crystal, space group, system, theory, remark, net spin within the atom's Voronoi cell [electrons]
monoclinic HfO2, P21/c, "interstitial Ag, charge +2, spin 1/2, about Ci symmetry, nucleus: Hf with 7 O at 2.03 to 2.25 Å and 1 Ag at 2.59 Å, 2.59 Å from the atom with the most spin, mean of 2 alike", r2SCAN on HSE06 geometries, -, -0.007
4H-silicon carbide, "P6₃mc, no. 186", "Ga-C pair (Ga_Si–Cᵢ), 4H polytype, charge 0, spin 1/2, on the quasi-cubic site of Si, about Cs symmetry, nucleus: Si with 4 C at 1.79 to 1.86 Å, 1.79 Å from the atom with the most spin, mean of 2 alike", PBEsol on HSE06 geometries, -, 0.049
diamond cubic Si, Fd-3m, "Au on Si's site next to Se on Si's site, charge +1, spin 1, about C3v symmetry, nucleus: Si with 4 Si at 2.35 to 2.36 Å, 5.84 Å from the atom with the most spin, mean of 3 alike", r2SCAN on HSE06 geometries, the ground state is unsure, 0.021